crystal	symmetry	system	experimental value	method	result
LaCs2IO6	Fm-3m	gap: HSE06, wavelength: 589, thickness: 500	-	an independent-particle absorption spectrum (r2SCAN+rVV10, shifted to HSE06's gap)	theoretical blueshift of the optical absorption onset from the electronic band gap 0.59 eV; variation of the optical absorption onset with polarisation 0.00 eV; abs. coeff. (589 nm) 0.00 per μm; photovoltaic efficiency limit for an absorber thickness of 500 nm 0.0 %; optical constant n at 589 nm 1.97; refractive-index anisotropy at 589 nm 0.000
LaKO2	R-3m	gap: HSE06, wavelength: 589, thickness: 500	-	an independent-particle absorption spectrum (r2SCAN, shifted to HSE06's gap)	theoretical blueshift of the optical absorption onset from the electronic band gap 0.02 eV; variation of the optical absorption onset with polarisation 0.24 eV; abs. coeff. (589 nm) 0.00 per μm; photovoltaic efficiency limit for an absorber thickness of 500 nm 0.0 %; optical constant n at 589 nm 1.87; refractive-index anisotropy at 589 nm 0.100
AcLuS3	Cmcm	gap: HSE06, wavelength: 589, thickness: 500	-	an independent-particle absorption spectrum (r2SCAN+rVV10, shifted to HSE06's gap)	theoretical blueshift of the optical absorption onset from the electronic band gap 1.09 eV; variation of the optical absorption onset with polarisation 0.07 eV; abs. coeff. (589 nm) 0.00 per μm; photovoltaic efficiency limit for an absorber thickness of 500 nm 4.6 %; optical constant n at 589 nm 2.61; refractive-index anisotropy at 589 nm 0.062
Rb3InV2O8	P-3m1	gap: HSE06, wavelength: 589, thickness: 500	-	an independent-particle absorption spectrum (r2SCAN, shifted to HSE06's gap)	theoretical blueshift of the optical absorption onset from the electronic band gap 0.13 eV; variation of the optical absorption onset with polarisation 0.06 eV; abs. coeff. (589 nm) 0.00 per μm; photovoltaic efficiency limit for an absorber thickness of 500 nm 0.0 %; optical constant n at 589 nm 1.88; refractive-index anisotropy at 589 nm 0.052
GaZn2SbN4	Pmn2_1	gap: HSE06, wavelength: 589, thickness: 500	-	an independent-particle absorption spectrum (r2SCAN+D4, shifted to HSE06's gap)	theoretical blueshift of the optical absorption onset from the electronic band gap 0.07 eV; variation of the optical absorption onset with polarisation 0.21 eV; abs. coeff. (589 nm) 3.69 per μm; photovoltaic efficiency limit for an absorber thickness of 500 nm 23.8 %; optical constant n at 589 nm 2.67; refractive-index anisotropy at 589 nm 0.153
Sn3PbO8	Pmn2_1	gap: HSE06, wavelength: 450, thickness: 500	-	an independent-particle absorption spectrum (r2SCAN+rVV10, shifted to HSE06's gap)	theoretical blueshift of the optical absorption onset from the electronic band gap 0.63 eV; optical constant n at 450 nm 2.20; refractive-index anisotropy at 450 nm 0.210
VZrF6	Fm-3m	gap: HSE06, wavelength: 589, thickness: 500	-	an independent-particle absorption spectrum (r2SCAN+U, shifted to HSE06's gap)	theoretical blueshift of the optical absorption onset from the electronic band gap 0.17 eV; variation of the optical absorption onset with polarisation 0.02 eV; abs. coeff. (589 nm) 0.00 per μm; photovoltaic efficiency limit for an absorber thickness of 500 nm 1.2 %; optical constant n at 589 nm 1.58; refractive-index anisotropy at 589 nm 0.004
KNaAg2(CO3)2	Cm	gap: HSE06, wavelength: 589, thickness: 500	-	an independent-particle absorption spectrum (r2SCAN, shifted to HSE06's gap)	theoretical blueshift of the optical absorption onset from the electronic band gap 0.07 eV; variation of the optical absorption onset with polarisation 1.07 eV; abs. coeff. (589 nm) 0.00 per μm; photovoltaic efficiency limit for an absorber thickness of 500 nm 4.6 %; Abbe coefficient 15.0
MgTlPS4	I222	gap: HSE06, wavelength: 589, thickness: 500	-	an independent-particle absorption spectrum (r2SCAN+rVV10, shifted to HSE06's gap)	theoretical blueshift of the optical absorption onset from the electronic band gap 0.27 eV; variation of the optical absorption onset with polarisation 0.15 eV; abs. coeff. (589 nm) 0.00 per μm; photovoltaic efficiency limit for an absorber thickness of 500 nm 0.1 %; optical constant n at 589 nm 2.32; refractive-index anisotropy at 589 nm 0.042
LiLuGe2O6	P-31c	gap: HSE06, wavelength: 589, thickness: 500	-	an independent-particle absorption spectrum (r2SCAN, shifted to HSE06's gap)	theoretical blueshift of the optical absorption onset from the electronic band gap 0.22 eV; variation of the optical absorption onset with polarisation 0.03 eV; abs. coeff. (589 nm) 0.00 per μm; photovoltaic efficiency limit for an absorber thickness of 500 nm 0.0 %; optical constant n at 589 nm 1.90; refractive-index anisotropy at 589 nm 0.025
Bi2AgO2I3	P4/nmm	gap: HSE06, wavelength: 589, thickness: 500	-	an independent-particle absorption spectrum (r2SCAN+rVV10, shifted to HSE06's gap)	theoretical blueshift of the optical absorption onset from the electronic band gap 1.26 eV; optical constant n at 589 nm 2.80; refractive-index anisotropy at 589 nm 0.175
SrZrSe2S	Pnma	gap: HSE06, wavelength: 589, thickness: 500	-	an independent-particle absorption spectrum (r2SCAN+rVV10, shifted to HSE06's gap)	theoretical blueshift of the optical absorption onset from the electronic band gap 0.79 eV; variation of the optical absorption onset with polarisation 0.18 eV; abs. coeff. (589 nm) 2.39 per μm; photovoltaic efficiency limit for an absorber thickness of 500 nm 15.5 %; optical constant n at 589 nm 3.27; refractive-index anisotropy at 589 nm 0.405
ilmenite MnCoO3	-	gap: own, wavelength: 589, thickness: 500	-	r2SCAN+U	theoretical blueshift of the optical absorption onset from the electronic band gap 0.03 eV; theoretical Kane energy at the minimum direct band gap 0.23 eV; optical constant n at 589 nm 2.95; refractive-index anisotropy at 589 nm 0.094
Al2Rb2H3	C2/m	gap: HSE06, wavelength: 589, thickness: 500	-	an independent-particle absorption spectrum (r2SCAN, shifted to HSE06's gap)	theoretical blueshift of the optical absorption onset from the electronic band gap 0.02 eV; variation of the optical absorption onset with polarisation 1.00 eV; abs. coeff. (589 nm) 17.60 per μm; photovoltaic efficiency limit for an absorber thickness of 500 nm 30.6 %; optical constant n at 589 nm 2.87; refractive-index anisotropy at 589 nm 1.207
HeAlF3	Pm-3m	gap: HSE06, wavelength: 157, thickness: 500	-	an independent-particle absorption spectrum (r2SCAN+rVV10, shifted to HSE06's gap)	theoretical blueshift of the optical absorption onset from the electronic band gap 0.83 eV; variation of the optical absorption onset with polarisation 0.00 eV; abs. coeff. (157 nm) 0.00 per μm; photovoltaic efficiency limit for an absorber thickness of 500 nm 0.0 %; optical constant n at 157 nm 1.42; refractive-index anisotropy at 157 nm 0.000
ordered Sc0.25Ga0.75N	Pm-3m	gap: HSE06, wavelength: 589, thickness: 500	-	an independent-particle absorption spectrum (r2SCAN, shifted to HSE06's gap)	theoretical blueshift of the optical absorption onset from the electronic band gap 1.23 eV; variation of the optical absorption onset with polarisation 0.00 eV; abs. coeff. (589 nm) 0.14 per μm; photovoltaic efficiency limit for an absorber thickness of 500 nm 7.6 %; optical constant n at 589 nm 2.85; refractive-index anisotropy at 589 nm 0.000
FeNiNa2O4	P-1	gap: own, wavelength: 589, thickness: 500	-	r2SCAN+U	theoretical blueshift of the optical absorption onset from the electronic band gap 0.19 eV; theoretical Kane energy at the minimum direct band gap 0.03 eV; optical constant n at 589 nm 2.69; refractive-index anisotropy at 589 nm 1.257
Cr2KF6	P-1	gap: HSE06, wavelength: 589, thickness: 500	-	an independent-particle absorption spectrum (r2SCAN+U, shifted to HSE06's gap)	theoretical blueshift of the optical absorption onset from the electronic band gap 0.05 eV; abs. coeff. (589 nm) 0.00 per μm; photovoltaic efficiency limit for an absorber thickness of 500 nm 4.2 %; optical constant n at 589 nm 1.51; refractive-index anisotropy at 589 nm 0.044; Abbe coefficient 22.9
Ni2TaLiSb2	I-42d	gap: HSE06, wavelength: 589, thickness: 500	-	an independent-particle absorption spectrum (r2SCAN, shifted to HSE06's gap)	theoretical blueshift of the optical absorption onset from the electronic band gap 0.67 eV; variation of the optical absorption onset with polarisation 0.02 eV; abs. coeff. (589 nm) 43.43 per μm; photovoltaic efficiency limit for an absorber thickness of 500 nm 12.9 %
BaS2O7	P-1	gap: HSE06, wavelength: 589, thickness: 500	-	an independent-particle absorption spectrum (r2SCAN, shifted to HSE06's gap)	theoretical blueshift of the optical absorption onset from the electronic band gap 0.92 eV; optical constant n at 589 nm 1.52; refractive-index anisotropy at 589 nm 0.017
Rb2AgInCl6 double perovskite	Fm-3m	gap: HSE06, wavelength: 589, thickness: 500	-	an independent-particle absorption spectrum (r2SCAN+rVV10, shifted to HSE06's gap)	theoretical blueshift of the optical absorption onset from the electronic band gap 0.74 eV; variation of the optical absorption onset with polarisation 0.00 eV; abs. coeff. (589 nm) 0.00 per μm; photovoltaic efficiency limit for an absorber thickness of 500 nm 5.4 %; optical constant n at 589 nm 1.87; refractive-index anisotropy at 589 nm 0.000
rhombohedral ZrPbO3	R3c	gap: HSE06, wavelength: 589, thickness: 500	ZrPbO3 (Pbam): refractive index 2.18 (at 589 nm, middle principal value)	an independent-particle absorption spectrum (r2SCAN+rVV10, shifted to HSE06's gap)	theoretical blueshift of the optical absorption onset from the electronic band gap 0.00 eV; variation of the optical absorption onset with polarisation 0.00 eV; abs. coeff. (589 nm) 0.00 per μm; photovoltaic efficiency limit for an absorber thickness of 500 nm 0.0 %; optical constant n at 589 nm 2.40; refractive-index anisotropy at 589 nm 0.035
ordered K0.5Li0.5PO3	C2	gap: HSE06, wavelength: 589, thickness: 500	-	an independent-particle absorption spectrum (r2SCAN, shifted to HSE06's gap)	theoretical blueshift of the optical absorption onset from the electronic band gap 0.63 eV; optical constant n at 589 nm 1.54; refractive-index anisotropy at 589 nm 0.026
AlBaH5	Pna2_1	gap: G0W0, wavelength: 589, thickness: 500	-	an independent-particle absorption spectrum (r2SCAN, shifted to G0W0's gap)	theoretical blueshift of the optical absorption onset from the electronic band gap 0.19 eV; optical constant n at 589 nm 1.98; refractive-index anisotropy at 589 nm 0.009